First-principles data

With r2SCAN meta-GGA, we obtain for an aluminum-on-zinc substitution (site 1 of 2) in BeMgTe4Zn2 (P3m1) (1 out of 8) (remark: doubtful: the moment doesn't fit the electron count, so bands are partly filled on this k-mesh) a calculated largest spacing between adjacent energy levels near the Fermi level of 1.887 eV and a calculated energy gap between occupied and unoccupied states of 0.000 eV.

Calculations on Si substituting for In in InGa3P3Sb (Pm) (1 in 4) with HSE06 hybrid DFT yield a calculated largest spacing between adjacent energy levels near the Fermi level of 0.602 eV and a calculated energy gap between occupied and unoccupied states of 0.000 eV.

Calculations on a magnesium-on-mercury substitution in cinnabar-type HgSe (1 out of 12) with HSE06 hybrid DFT yield a calculated largest spacing between adjacent energy levels near the Fermi level of 1.414 eV and a calculated energy gap between occupied and unoccupied states of 1.414 eV. Experiment gives undoped HgSe (F-43m) a band gap of 0.0 eV (zero-gap material).

With r2SCAN meta-GGA, we obtain for a vanadium-on-sulfur substitution in BaO8S2Sr (P-3m1) (1 out of 6) a calculated largest spacing between adjacent energy levels near the Fermi level of 4.224 eV and a calculated energy gap between occupied and unoccupied states of 0.217 eV.